We ran PBE0-D3(BJ)//ωB97X-D3(BJ) on the gas-phase dissociative electron attachment e⁻ + InH3(NHMe2) → InH2(NHMe2) + H⁻ (remark: not checked against measurements) and found that its thermochemical threshold energy at 0 K is 2.46 eV.
When a 3-atom Ag cluster on bare MgO(100) (lowest flat-lying form) is calculated with r2SCAN+rVV10 (remark: the flat form isn't level), the shortest Ag-Ag distance within the cluster is 2.61 Å, the shortest distance to a surface O atom is 2.36 Å, the net Bader charge on the cluster is -0.25 e, the net Hirshfeld spin moment on the cluster is 0.7 μB and the adhesion energy against the free cluster frozen in this shape (positive if bound) is 1.64 eV.
When an isolated pair of neutral Ti and W atoms (lowest electronic state found, relative to the separate atoms) is calculated with scalar-relativistic CCSD(T) (remark: not checked against measurements), the interaction energy (0.4 Å apart) is 4154.2 eV, the interaction energy (0.45 Å apart) is 2894.8 eV, the interaction energy (0.5 Å apart) is 2069.7 eV, the interaction energy (0.6 Å apart) is 1128.0 eV, the interaction energy (0.7 Å apart) is 639.4 eV and the interaction energy (0.8 Å apart) is 365.2 eV.
When an O atom (of a hydroxyl; neighbours Ga at 1.89 Å (which has 4 O), Zn at 1.96 Å (4 O); H at 0.988 Å; 0.99 Å from the defect) at interstitial H (charge +1; as a hydroxyl; nearest metals Ga at 2.3 Å, Zn at 2.6 Å, Ga at 2.7 Å, Zn at 2.9 Å and Zn at 3.1 Å) in amorphous Ga-Zn oxide (Ga:Zn = 1:5) is calculated with HSE06 ΔSCF on r2SCAN geometries (remark: a learned potential made the glass; without the cell's charged background, about 0.2 eV higher per unit of positive charge), the core-level O 1s binding-energy shift (relative to its element's mean in the defect-free film) is 1.07 eV.